According to r2SCAN, AlB3N4 (space group P-43m) has a unit-cell edge length a of 3.823 Å, a density of 3.430 g/cm^3, a mean nearest-neighbour distance of 1.639 Å, a shortest B–neighbor distance in the first coordination shell of 1.620 Å and a largest B–ligand distance in the first coordination shell of 1.620 Å. At the r2SCAN level, LaNiGa intermetallic (space group C2/m, no. 12) shows a density of 7.241 g/cm^3, a mean nearest-neighbour distance of 2.649 Å, a unit-cell edge length a of 10.79 Å, a unit-cell parameter b of 4.078 Å, a unit-cell edge length c of 6.984 Å and a β (conventional cell) of 127.0 °. According to optPBE-vdW, PtRh3 intermetallic (space group Cmmm, no. 65) (constrained to the PtPd3 lattice) has a DOS near EF (about ±0.2 eV) of 1.856 states/eV per atom and an average Fermi velocity of 3.437 10⁵ m/s. At the HISS level, SrMgS2O8 (space group R-3) (+3% biaxial strain in the (0001) plane) shows a volume of 12 Å^3/atom. According to PET-OMat-S+D3(BJ) (machine-learned potential), RbAlSi (space group P63/mmc) has an enthalpy of formation of 0.0 eV atom⁻¹. According to HSE06, KIBr2 (space group P6_3/mmc, no. 194) has a calculated lowest direct bandgap of 2.978 eV and a hole effective mass (harmonic mean over directions) of 2.052 m_e. According to PBEsol+DMFT, molybdenum triiodide (MoI3) (space group C2/m, no. 12) has a largest persistent d-electron local moment in the paramagnet of 2.903 μ_B and a highest instantaneous on-site magnetic moment of the d electrons of 3.129 μ_B. At the r2SCAN level, NbPtGa (space group F-43m) shows a density of 10.85 g/cm^3, a mean nearest-neighbour distance of 2.610 Å, a unit-cell edge length a of 6.027 Å and a mean bond length between the Nb site and its 4 nearest neighbours of 2.610 Å. At the rVV10 level, SnPbCl2I2 (space group P-1, no. 2) (remark: doubtful: it relaxed to a cell whose proportions differ from the given one's by over 8%) shows an effective mass of electrons of 0.40 m_e. According to OFR2, the aluminum silicide Al8Si (space group I4/mmm, no. 139) (remark: doubtful: it includes the strain energy of another functional's geometry) has an enthalpy of formation of 0.1 eV atom⁻¹. At the HSE06 level, NbMnFeSn intermetallic (space group F-43m, no. 216) shows a bulk elastic modulus of 225 GPa. At the r2SCAN level, Rb2HgGeSe4 (space group I-4, no. 82) shows a unit-cell edge length a of 7.791 Å, a unit-cell edge length c of 8.578 Å, a density of 4.848 g/cm^3, a mean nearest-neighbour distance of 2.698 Å and an average nearest-neighbor distance around Rb (CN = 4) of 3.520 Å.